Computed values

At the DFT-r2SCAN level, Ga_Si defect near the interface between amorphous SiO2 and the amorphous InGaZnO4 beneath it (site in the amorphous SiO2 film, 0.3 Å off interface 2, CN = 4 (O)) (remark: one site in one model; shallow levels aren't counted) shows a most stable defect charge state with the Fermi energy at the amorphous InGaZnO4 valence-band edge of 0.00 e and a defect charge state with the Fermi level at the conduction band edge of amorphous InGaZnO4 of -1 e.